Calculated properties

At the DFT-r2SCAN level, ScGe3 [Cmcm] shows a cell length a of 3.877 Å, a cell length b of 19.92 Å, a c of 3.829 Å, a ρ_calc of 5.906 g/cm^3, an average nearest-neighbor distance of 2.590 Å and a shortest interatomic distance d_min of 2.499 Å.
According to DFT-r2SCAN, a substitutional Cd impurity at the Cu site in Cu2La2O5 [Pbam, #55] (1-in-8 replacement) has a cell length a of 5.598 Å, a cell length b of 10.45 Å, a c of 3.895 Å, an average nearest-neighbor distance at the 4-coordinate dopant site of 2.158 Å and a relative change in mean atomic volume of 2.341 %.
According to DFT-PBEsol, a substitutional Ag impurity at the Mn site in Bi2MnS4 [I41/amd, #141] (1-in-4 replacement) has a cell length a of 7.871 Å, a c of 11.12 Å, an average nearest-neighbor distance at the 4-coordinate dopant site of 2.492 Å and a relative change in mean atomic volume of 0.439 %.
According to DFT-PBEsol, AgTeF6 [P-31c] has a cell length a of 5.730 Å and a c of 10.47 Å.